Compound	Symmetry	Case	Functional	Remark	Nuclear quadrupole coupling constant (NQCC) of gallium-69 [MHz]	Integrated spin magnetization in the atom's Voronoi volume [electrons]
wurtzite GaN	P63mc	Fe on Ga's site next to a vacancy of N, charge 0, spin 2, about Cs symmetry, nucleus: Ga with 3 N at 1.94 to 1.96 Å, 3.05 Å from the atom with the most spin, mean of 2 alike	DD-PBE0 on HSE06 geometries	-	34.2	-0.008
InGaZnO4	P2/m	S on O's site, Ga and Zn ordered in rows, charge +3, spin 1/2, on the O site with 3 In and 1 Zn at a mean 2.12 Å, about C1 symmetry, nucleus: Ga with 5 O at 1.86 to 2.15 Å, 4.13 Å from the atom with the most spin	r2SCAN on HSE06 geometries	this charge is never the stable one	9.16	0.000
monoclinic Ga2O3	-	carbon atom occupying an oxygen lattice site (C_{O}), charge +3, spin 1/2, on the O site with 3 Ga at a mean 1.91 Å, about C1 symmetry, nucleus: Ga with 3 O at 1.81 to 1.86 Å and 1 C at 2.01 Å, 2.01 Å from the atom with the most spin	DD-PBE0 on HSE06 geometries	this charge is never the stable one	-36.3	0.017